amorphous MoO3 with 4.1 OH per nm² (a model of molybdenum's native oxide), reaction Ru(tmm)(CO)3 → Ru(tmm)(CO)2* + CO (Ru(tmm)(CO)3 = tricarbonyl(trimethylenemethane)ruthenium) at a full inhibitor layer of butanethiol (bound by BuSH + OH* → C4H9S* + H2O; 4.1 per nm²), 1.46 nm² cell, gas at 10 Pa / transition-state theory on r2SCAN+rVV10 (remark: not checked against measurements; an unconfirmed saddle; one patch of a glass that a learned potential made; with estimated vibrations) / log10(A / s⁻¹) for the reaction from the adsorbed state at 250 °C 14.0 / log10 of the rate constant from the adsorbed state in s⁻¹ at 250 °C -12.4
a-Si3N4 with 4.3 NH2/nm² and 4.3 NH/nm², reaction [C9H21NO3Si]H* + Ru(EtCp)2 → [C9H21NO3Si]Ru(EtCp)* + EtCpH (Ru(EtCp)2 = bis(ethylcyclopentadienyl)ruthenium) at a full inhibitor layer of (3-aminopropyl)triethoxysilane (bound by APTES → SiC9H22NO3* + H*; 1.7 per nm²), surface cell area 1.16 nm², p = 10 Pa / transition-state theory on r2SCAN+rVV10 (remark: not checked against measurements; a spectator ligand has slipped on or left its metal; an unconfirmed saddle; its edge-sharing tetrahedra may be unusually reactive; one patch of a glass that a learned potential made; the reference layer relaxed to a lower form; the slab has a lower form; with estimated vibrations) / log10(A / s⁻¹) for the reaction from the adsorbed state at 250 °C 12.9 / log10 of the rate constant from the adsorbed state in s⁻¹ at 250 °C -22.0
clean W(110) surface, reaction [C8H20NSi]* + HfCl4 → Cl* + [C8H20NSi]HfCl3* at a full inhibitor layer of butyl(dimethylamino)dimethylsilane (bound by SiMe2(nBu)(NMe2) → SiC8H20N* + ½ H2; 2.0 per nm²), surface cell area 1.48 nm², p = 10 Pa / transition-state theory on r2SCAN+rVV10 (remark: not checked against measurements; from a constrained structure, not a true saddle; with estimated vibrations) / log10(A / s⁻¹) for the reaction from the adsorbed state at 250 °C 11.3
clean TiN(100), reaction [C7H8N]* + Ru(EtCp)2 → EtCp* + [C7H8N]Ru(EtCp) (Ru(EtCp)2 = bis(ethylcyclopentadienyl)ruthenium) at a full inhibitor layer of p-toluidine (bound by toluidine → C7H8N* + ½ H2; 5.6 per nm²), less one molecule per cell,, surface cell area 1.78 nm², p = 10 Pa / transition-state theory on r2SCAN+rVV10 (remark: not checked against measurements; a surface atom is drawn up, over an unknown barrier; an inhibitor lifts off the surface, over an unknown barrier; from a constrained structure, not a true saddle; its electronic state is in doubt; with estimated vibrations) / log10(A / s⁻¹) for the reaction from the adsorbed state at 250 °C 13.5 / log10 of the rate constant from the adsorbed state in s⁻¹ at 250 °C -54.8